First-principles data

When Ni2Co3Fe (C2/m, No. 12) is calculated with PET-OMat-S (machine-learned potential), the VRH shear modulus G is 82.03 GPa, the aggregate Young's modulus Y (VRH) is 213.6 GPa, the isotropic Poisson ratio (VRH) is 0.302, the polycrystalline longitudinal sound velocity is 5.720 km s⁻¹, the transverse wave speed cT in a polycrystalline solid is 3.047 km s⁻¹ and the Debye temperature from elastic wave velocities is 456.2 K. When the neutral point defect B_i in Rh3Y2Si (R-3m, No. 166) (vs. pure elements, 24 atoms/cell) is calculated with DFT-HSE06 (remark: doubtful: it includes the strain energy of another functional's geometry), the E_f is 1.26 eV. We ran r2SCAN+rVV10 on the (1 0 0) facet of RbIO2F2 (rubidium difluoroiodate) (Pca21, No. 29) (8.4 Å thick) and found that its surface energy per unit area is 0.31 J m⁻². We ran PBEsol+DMFT on the neutral point defect V_Co in Al3NiCoIr (Amm2, No. 38) (periodic cell with 24 atoms) and found that its largest long-lived d-shell local moment in the paramagnetic state is 0.285 μB and its largest instantaneous d-shell moment m_inst is 1.356 μB. We ran DFT-HSE06 on the (11-20) facet of Ga4CuIr2Sr (R-3m, No. 166) (4.2 Å thick) (remark: doubtful: it includes the strain energy of another functional's geometry) and found that its surface energy per unit area is 1.01 J m⁻². We ran HISS on a (010) slab of Nb2C (niobium subcarbide) (t ≈ 8 Å, outermost Nb atoms replaced with V) and found that its calculated energy gap is 0.00 eV. When the (0001) facet of Ir (iridium) (P63/mmc, No. 194) (6.6 Å thick) is calculated with DFT-HSE06, the density of electronic states g(E) within roughly 0.2 eV on either side of the Fermi level is 1.062 states/eV per atom. When the (0 1 0) facet of Zn2MgS2Se (Imm2, No. 44) (11.8 Å thick) is calculated with DFT-HSE06, the E_vac − E_VBM is 6.63 eV. When the (1 0 0) facet of HfSr2S4 (Pbam, No. 55) (7.3 Å thick) is calculated with DFT-HSE06, the electron affinity χ is 3.16 eV. We ran DFT-PBEsol on the (1 0 0) facet of AlAu2Sr2 (Fdd2, No. 43) (8.1 Å thick) and found that its work function Φ is 3.00 eV. We ran vdW-DF-cx on the neutral point defect V_Nb in a sheet of NbSe2I2 (vs. pure elements, 30 atoms/cell) (remark: doubtful: it includes the strain energy of another functional's geometry) and found that its E_f is 4.11 eV. We ran DFT-PBEsol on Mn5Ti6ZrSc4P8 (Cmm2, No. 35) and found that its density of electronic states g(E) within roughly 0.4 eV on either side of the Fermi level is 0.640 states/eV per atom, its spin polarisation near the Fermi level is 13.72 %, its maximum atom-resolved spin moment is 3.133 μB and its ΔE_mix vs. Pmm2 Sc2Zr3Ti3P4 and Pmm2 Sc2Ti3Mn3P4 is -42.92 meV/atom. We ran DFT-r2SCAN on a (10-11) slab of Zn2Sr (t ≈ 14 Å, outermost Sr atoms replaced with Ba) and found that its density of electronic states g(E) within roughly 0.2 eV on either side of the Fermi level is 0.817 states/eV per atom. When the (100) surface of TaIrO4 (C2/m) (5.9 Å film) is calculated with sX-LDA, the E_vac − E_VBM is 8.21 eV. We ran DFT-HSE06 on In6NP5 (P3m1, No. 156) and found that its calculated HOMO-LUMO gap is 0.131 eV. When I substituting for Se in Hf6FeSe2 (P31m) (1 in 6) is calculated with DFT-r2SCAN, the unit-cell edge length a is 7.532 angstrom, the unit cell dimension c is 3.464 angstrom, the ⟨d⟩ from the doped site to its 9 NNs is 2.946 angstrom and the change in average atomic volume is 1.665 %.